Ga substituting for Al near the a-Al$_2$O$_3$/a-InGa$_3$Zn$_2$O$_8$ interface, site in the amorphous Al$_2$O$_3$ film, 2.0 Å off interface 2, CN = 4 (O)
functional: r²SCAN
remark: one site in one model; shallow levels aren't counted
thermodynamically stable charge state with E$_F$ at the valence band maximum of amorphous InGa$_3$Zn$_2$O$_8$: 1 e
stable defect charge for the Fermi level at the bottom of the conduction band of amorphous InGa$_3$Zn$_2$O$_8$: 0.00 e

adsorbate-free W(110), Cl atom (bonded to Si; one of 2 alike) of intact adsorbed Si2Cl6, 0.88 nm⁻² coverage
functional: RPBE ΔSCF on r2SCAN+rVV10 geometries
remark: its lab check passed, but had no case like this; at best metastable, as a reacted form is lower; a charge-transfer final state, so the main line may lie higher
Cl 2p3/2 binding energy (referenced to the Fermi level, calibrated to one measured line): 200.49 eV

a shorted capacitor of tetragonal (P4mm) PbTiO3 (001) on SrO-ended SrRuO3(001) and under Al(001), 17 cation planes thick, ending in TiO2, cubic perovskite SrRuO3 and fcc Al strained to fit the film, abrupt single-domain model, polarized away from the top interface, reached by spontaneous reversal from the opposite polarity
functional: r2SCAN+rVV10
remark: not checked against measurements; an electrode reconstructed; carriers spilled into the film in r2SCAN+rVV10, so barriers and fields reflect a pinned band edge, not the interface
zero-field polarization along the film normal for the mid-film geometry: 87.6 μC/cm2
electric flux density D at mid-thickness of the film: 87.6 μC/cm2

homogeneous gas reaction in which Ti(CH$_3$)$_3$Br and Al(CH$_3$)$_3$ swap ligands to yield Ti(CH$_3$)$_4$ and Al(CH$_3$)$_2$Br
functional: collision-limit rate theory on r2SCAN-D4//ωB97X-D3(BJ)
remark: not checked against measurements; no saddle was found, and the real rate may be far lower
upper-bound log₁₀[k$_∞$(100 °C)/(cm³ molec⁻¹ s⁻¹)]: -14.2
upper-bound log₁₀[k$_∞$(200 °C)/(cm³ molec⁻¹ s⁻¹)]: -13.1
upper-bound log₁₀[k$_∞$(300 °C)/(cm³ molec⁻¹ s⁻¹)]: -12.4
upper-bound log₁₀[k$_∞$(400 °C)/(cm³ molec⁻¹ s⁻¹)]: -11.9

reaction Ru(acac)2(CO)$_2$* → Ru(acac)(CO)$_2$* + acac* on Ru(0001) precovered with 7.5 O per nm², 1.59 nm² cell, acac: acetylacetonate
functional: RPBE//rev-vdW-DF2
remark: any barrier to entering the layer is left out; only an estimate, as no saddle converged
transition-state energy relative to the gas-phase reactant: 2.47 eV

fluorinated monoclinic HfO2(-111), with 18.3 F per nm², C atom (bonded to 3 F and C; one of 2 alike) of intact adsorbed hexafluoroacetylacetone (enol), coverage 0.76 per nm²
functional: r2SCAN ΔSCF on r2SCAN+rVV10 geometries
remark: not checked against measurements; the surface is metastable, as it has a lower form; a bond of the surface opens
ΔBE(C 1s) relative to the C bonded to 3 F and C in gaseous hfacH, average of 2 such atoms: -0.26 eV
initial-state part of the C 1s shift (relative to C bonded to 3 F and C in gaseous Hhfac, a mean over 2 such atoms): 0.76 eV
final-state (screening) part of the C 1s shift (relative to C bonded to 3 F and C in gaseous Hhfac, a mean over 2 such atoms): -1.02 eV

single Pt adatom on a freestanding 1T-ZrSe$_2$ monolayer
functional: HSE06
remark: such sites, shapes and spins missed their lab check
Pt Bader charge, charge state 0: -0.45 e
net spin magnetic moment (q = -1): 1 μ_B
nearest-neighbour Pt–Se distance in charge state -1: 2.45 angstrom
elevation of the platinum atom above the sheet's outer plane of atoms with charge -1: 0.31 angstrom
Pt Bader charge, charge state -1: -0.52 e
net spin magnetic moment (q = -2): 0.0 μ_B

amorphous multicomponent oxide with In, Ga and Zn cations in a mole ratio of 2:1:3, Zn atom (bonded to 5 O; 2.41 Å from the defect) at interstitial H (charge -1; as a hydroxyl; nearest metals Zn at 2.3 Å, Zn at 2.4 Å, Ga at 2.7 Å, Zn at 2.9 Å and Ga at 3.0 Å)
functional: r²SCAN
remark: such values missed their lab check; a learned potential made the glass; it may ionize in a larger cell; metals trap two of the electrons, and in HSE06 such forms are almost never as stable as charge +1
⁶⁷Zn quadrupolar coupling constant C_Q: 24.2 MHz
quadrupolar asymmetry parameter η$_Q$: 0.82

N(CH$_3$)$_2$-precovered (2.7 nm⁻²), Si-terminated CoSi$_2$(111) with adsorbed Co(CH$_2$CHCH$_2$)(CO)$_3$, surface cell area 1.49 nm²
functional: r2SCAN+rVV10//rev-vdW-DF2
remark: the same calculation in rev-vdW-DF2 missed its lab check on clean surfaces
adsorption energy ΔE$_{ads}$ (exothermic negative): -0.83 eV
ΔΔE_ads vs. clean surface (positive = weaker binding): -0.20 eV

a-InGaZnO$_4$ (cooling rate 3 K/ps), In atom (with a share of the trapped electrons; neighbours O at 2.27, 2.31 and 2.37 Å; nearest metal Zn at 3.00 Å; 2.82 Å from the defect) at interstitial H (charge -1; as a hydroxyl; nearest metals Ga at 2.3 Å, Zn at 2.4 Å, Zn at 2.5 Å, Zn at 2.6 Å and In at 2.6 Å)
functional: r²SCAN
remark: not checked against measurements; a learned potential made the glass; it may ionize in a larger cell; metals trap two of the electrons, and in HSE06 such forms are almost never as stable as charge +1; without the cell's charged background, about 0.2 eV higher per unit of positive charge; with the core hole its sign may differ
initial-state In 1s binding energy relative to the average for indium in the defect-free film: 0.27 eV
In 1s BE shift (initial state only, same atom, defective minus pristine): -0.06 eV

amorphous In-Zn-O with In:Zn = 5:1, In atom (bonded to 5 O and 1 H; to 5 O without the defect; 2.02 Å from the defect) at an O vacancy holding one H (charge -1; as H on metal; the missing O was bonded to 3 In; nearest metals In at 1.7 Å, In at 2.0 Å, In at 2.3 Å, In at 2.9 Å and Zn at 3.4 Å)
functional: HSE06 on r2SCAN geometries
remark: such values missed their lab check, which had only other elements; a learned potential made the glass; the structure isn't a minimum in HSE06; it may ionize in a larger cell; metals trap two of the electrons, and in HSE06 such forms are almost never as stable as charge +1
¹¹⁵In NMR quadrupolar coupling parameter C_Q: -142 MHz

zinc-blende GaP, Si-Cd pair (Si$_\text{Ga}$–Cd$_\text{Ga}$), charge 0, atom: Si with 4 P at 2.24 to 2.29 Å, part of the defect
functional: r²SCAN
ground-state Bader charge of Si: 1.97 e

amorphous multicomponent oxide with In, Ga and Zn cations in a mole ratio of 2:1:1, O atom (neighbours Ga at 1.89 Å (which has 3 O), In at 2.12 Å (5 O), In at 2.24 Å (6 O), In at 2.61 Å (6 O); 3.39 Å from the defect) at an O vacancy with one H 2.0 Å away (charge 0; as H on metal; the missing O was bonded to 1 In, 1 Ga and 1 Zn; the metals nearest to the vacant site are Ga at 1.7 Å, In at 2.3 Å, Zn at 2.6 Å, Zn at 2.9 Å and Ga at 3.4 Å)
functional: r²SCAN
remark: not checked against measurements; a learned potential made the glass; this form is never the stable one in HSE06
¹⁷O Fermi contact term: -20.8 MHz
oxygen-17 principal hyperfine parameter A of smallest magnitude: -11.3 MHz
principal ¹⁷O hyperfine coupling constant of intermediate magnitude: -11.8 MHz
largest-magnitude principal value of the ¹⁷O hyperfine tensor: -39.5 MHz

bare Ta(110) substrate, ordered monolayer of the thiol C6HF5S (R-SH → RS* + ½ H2, R = pentafluorophenyl), coverage 3.26 molecules nm⁻², 2 per surface cell
functional: rev-vdW-DF2
remark: this kind of calculation missed its lab check; a ring has leant over, and binds through its carbons
monolayer thickness (top atom of the uncoated surface to top atom of the molecules, excluding H): 5.7 angstrom

gaseous SnMe4, name: tetramethyltin
functional: binary-encounter-Bethe (BEB) theory on G0W0 levels//ωB97X-D3(BJ)
remark: this method missed its lab check
maximum total electron ionization cross section σ$_{max}$: 17.5 Å²

amorphous multicomponent oxide with In, Ga and Zn cations in a mole ratio of 1:3:2, Zn atom (bonded to 4 O; 3.97 Å from the defect) at interstitial H (charge -1; as H on metal; nearest metals In at 1.8 Å, In at 2.3 Å, Ga at 2.4 Å, Ga at 2.7 Å and Ga at 3.1 Å)
functional: LAK on r2SCAN geometries
remark: such values missed their lab check; a learned potential made the glass; usually not the lowest form at this charge; includes a lasting rearrangement of the glass
⁶⁷Zn quadrupolar coupling constant C_Q: 22.4 MHz

ScF3(100) at its sixfold site, reaction Sc(Me2amd)3* → Sc vacancy + Sc(Me2amd)3(g) (Me2amd = N,N'-dimethylacetamidinate) at a top Sc atom (originally bonded to 6 F), 1.62 nm² cell
functional: ωB97M-V//r2SCAN+rVV10
remark: not checked against measurements; a state may be metastable; includes a rearrangement of the surface; the vacancy's form may be peculiar to r2SCAN+rVV10
energy change on desorption of the etch product: 3.55 eV

Ge(111), with one H on each top Ge atom, etch step (*Ge)3Ge(OCH3) + H2O(g) → (*Ge)2Ge(OCH3)(OH) + *GeH (H2O breaking the Ge-Ge back bond), 1.25 nm² cell
functional: rev-vdW-DF2//r2SCAN+rVV10
remark: not checked against measurements
E$_{ads}$ = E(surface + reactant) − E(surface) − E(reactant): -0.32 eV
energy of the product state with respect to the non-interacting reactants: 0.80 eV

glassy GeSe$_2$, reaction Se-Se + H2 → Se-H + H-Se of one molecule with one Se-Se bond, at one 2.31 Å bond picked for a low transition state and for a low product, with the attacked Se bonded to 1 Se and 1 Ge, and the leaving Se to 1 Se and 1 Ge at an angle of 100° to the bond, at the transition state
functional: r2SCAN+rVV10
remark: a learned potential made the glass; other bonds change too; the highest of 2 saddles; a higher saddle may lie on the way
imag. freq. (rest of host fixed): 102 cm-1
internuclear distance r(Se–Se), attacked atom to leaving atom: 4.66 angstrom
distance between the attacked Se and the attacking H of the molecule: 1.94 angstrom
H–H separation between the attacking and transferring atoms of the molecule: 0.88 angstrom
interatomic distance between the departing Se and the migrating H: 1.91 angstrom

(2×1)-reconstructed Si(100) surface with each dimer atom capped by one Br, surface Br atom (bonded to Mo of the adsorbate; 2.5 Å above the adsorbate-free surface's top heavy atom) beside reacted MoO2Cl2 (turned into BrCl2MoO2 (with Br from the slab, on Si)), 0.85 nm⁻² coverage
functional: HSE06 ΔSCF on r2SCAN+rVV10 geometries
remark: its lab check passed, but had no case like this; other products may be lower; less sure, as electrons probably drifted into a level that the hole pulls down
Br 3d5/2 core-level binding energy (CLBE, from the surface's pre-adsorption vacuum level, aligned to one measured peak): 74.35 eV

amorphous Ga-Zn-O with Ga:Zn = 2:1, Ga atom (bonded to 4 O; 3.28 Å from the defect) at interstitial H (charge -1; as H on metal; nearest metals Ga at 1.5 Å, Ga at 3.3 Å, Zn at 3.3 Å, Ga at 3.3 Å and Ga at 3.4 Å)
functional: HSE06 on r2SCAN geometries
remark: such values missed their lab check; a learned potential made the glass; usually not the lowest form at this charge; includes a lasting rearrangement of the glass
⁷¹Ga quadrupole coupling C_Q (eQV_zz/h): 10.3 MHz

C substituting for Si at the coincidence interface of C54 TiSi2(001) with Ta-terminated WC-type TaN(0001), one solute atom per 1.38 nm², matched at 7:19 surface cells, rotated by 4.2°, TaN strained by -1.2% and -1.8%, with a the shortest axis and c the longest
functional: r²SCAN
remark: this method missed its lab check; an idealized interface, with no sites tried inside the TaN; the host has moments that may be an artifact; a lower, rearranged form on a fracture surface isn't counted; may depend strongly on the coverage; the conductor would break within itself first
effect of solute on work of separation, per solute atom, Rice-Wang (positive = cohesion-enhancing, negative = embrittling), TaN-side fracture surface carrying the solute: -0.68 eV
change in ideal work of separation per unit area on solute segregation, solute remaining on the TaN surface: -0.08 J/m²

CH$_3$N(CH$_3$)CH$_2$C(CH$_2$)O on the Ni/Si-terminated NiSi(010) surface (b < a < c setting)
functional: rev-vdW-DF2
closest C(ads)–Si(surf) contact: 1.97 angstrom
closest C(ads)–Ni(surf) contact: 2.12 angstrom
closest O(ads)–Si(surf) contact: 1.66 angstrom
closest N(ads)–Si(surf) contact: 2.12 angstrom
max. C-C bond length (adsorbate): 1.53 angstrom
adsorbate C–O bond length: 1.44 angstrom

alpha-Al$_2$O$_3$ (No. 167), Zn-C pair (Zn$_\text{Al}$–C$_\text{O}$), charge +2, spin 1/2, about C1 symmetry, nucleus: Al with 5 O at 1.84 to 1.99 Å and 1 C at 2.18 Å, 2.18 Å from the atom with the most spin
functional: HSE06
remark: the isotropic part lacks core polarization
a$_{iso}$(²⁷Al): 17.5 MHz
axial part b of the aluminum-27 hyperfine interaction (A∥ = A$_{iso}$ + 2b): 5.85 MHz